[PBEsol on rescaled r2SCAN geometries] WSi2 in I4/mmm, freestanding 0.78-nm-thick (001)-oriented thin film, 6 atomic layers, both faces Si-terminated and cut 1.29 Å above the next W layer, 300 K, current along [010] (remark: not checked against measurements): ballistic conductance per unit width at E − E_F = -0.2 eV = 7.64 G₀/nm, ballistic conductance per unit width at E − E_F = -0.1 eV = 5.94 G₀/nm, ballistic conductance per unit width at E − E_F = +0.1 eV = 7.69 G₀/nm, ballistic conductance per unit width at E − E_F = +0.2 eV = 7.70 G₀/nm
[PBEsol + non-self-consistent spin-orbit coupling on rescaled r2SCAN geometries] RhSi in Pnma, freestanding 0.64-nm-thick (001)-oriented thin film, 8 atomic layers, both faces Si-terminated and cut 0.93 Å above the next Rh layer, 300 K, current along [100] (remark: not checked against measurements): ballistic conductance per unit width at E − E_F = -0.2 eV = 2.22 G₀/nm, ballistic conductance per unit width at E − E_F = -0.1 eV = 2.86 G₀/nm, ballistic conductance per unit width at E − E_F = +0.1 eV = 1.98 G₀/nm, ballistic conductance per unit width at E − E_F = +0.2 eV = 1.76 G₀/nm
[PBEsol + non-self-consistent spin-orbit coupling on rescaled r2SCAN geometries] MoP in P-6m2, freestanding 0.48-nm-thick (0001)-oriented thin film, 3 atomic layers, both faces Mo-terminated, 300 K, current along [1-100] (remark: not checked against measurements): ballistic conductance per unit width G/W = 7.53 G₀/nm, specific ballistic conductance G_b/A = 1.23 ×10¹⁵ S/m², ratio of ballistic conductance per cross-sectional area to that of the bulk = 1.99, bulk-normalized conductivity (CRTA, same τ as bulk) = 1.58
[PBEsol on rescaled r2SCAN geometries] NiAl in Pm-3m, freestanding 1.82-nm-thick (110)-oriented thin film, 9 atomic layers, with 8.6 N atoms/nm² adsorbed in an ordered layer on the top face, 300 K, current along [001] (remark: not checked against measurements): ballistic conductance per unit width at E − E_F = -0.2 eV = 19.7 G₀/nm, ballistic conductance per unit width at E − E_F = -0.1 eV = 18.7 G₀/nm, ballistic conductance per unit width at E − E_F = +0.1 eV = 18.1 G₀/nm, ballistic conductance per unit width at E − E_F = +0.2 eV = 18.2 G₀/nm